Computed values

VNi₂₄Zn₅O₃₀ [#12]; r2SCAN+U; shear modulus 100 GPa; Young's modulus 259 GPa
Pt₃Mg [#166], (0001)-oriented surface; r2SCAN+rVV10; surface energy 1.70 J/m²
Zn₂Mg₄As₂Te₃ [#194], (0001)-oriented surface; r2SCAN+rVV10; surface energy 0.72 J/m²
AgY₂LiTe₄ [#10]; r2SCAN+rVV10; volume 28.3 Å³ per atom
RuMgSr₂Si₂ [#129]; PBEsol; formation energy -0.50 eV per atom
Ga₂Ag₃Te₅ [#5]; r2SCAN; shear modulus 10 GPa; Young's modulus 27 GPa
V3(PO4)2 [Pmna]; r2SCAN+U; shear modulus 90 GPa; Young's modulus 226 GPa
Cr₂GeC [#166]; r2SCAN; net magnetic moment 0.00 μB per atom
Sc2W3O12 [Ia-3d]; r2SCAN; bulk modulus 43 GPa
VGaF₅ [#15]; r2SCAN+U; shear modulus 42 GPa; Young's modulus 105 GPa
GaF₃ [#63]; r2SCAN; net magnetic moment 0.00 μB per atom
Al₄MgLi₂Te₈ [#5]; r2SCAN+rVV10; shear modulus 15 GPa; Young's modulus 39 GPa
GaNbSi [#43]; r2SCAN+rVV10; bulk modulus 162 GPa
HgOS [P1]; r2SCAN+rVV10; shear modulus 10 GPa; Young's modulus 27 GPa
CaB₂O₄(I); r2SCAN; net magnetic moment 0.00 μB per atom
TaTiO₄ [#4]; SCAN; density 7.84 g/cm³
Cu₉O₁₀ [#12]; r2SCAN+U+rVV10; volume 10.6 Å³ per atom
LaPt3Au2 [R3m]; LDA; volume 18.0 Å³ per atom
Ni5CuZn2N [P4/mmm]; r2SCAN; volume 10.7 Å³ per atom
K3Sr2Ca2Bi3F20 [Cmm2], (131) surface; r2SCAN; surface energy 0.39 J/m²
Hf2Fe3Si [P63/mmc]; PBEsol; net magnetic moment 0.64 μB per atom
Si2O3Se [Ima2]; r2SCAN; volume 19.0 Å³ per atom
Mg2Mo3O8 [P63mc], start: r²SCAN; G₀W₀@r2SCAN; least direct gap by G0W0 from r2SCAN 3.20 eV; excess of the least direct gap over the band gap by G0W0 from r2SCAN 0.00 eV
RhPt6Ge [Cmcm]; r2SCAN; net magnetic moment 0.00 μB per atom